DFT results

vanadium pentoxide (V$_2$O$_5$) (I4/mmm), on the lattice of Nb2O5 | r2SCAN | magnetic moment: 0.00 μ_B/atom
LaCoAs2 (P4/nmm), on the lattice of LaCoSb2 | WC | magnetic moment: 0.26 μ_B/atom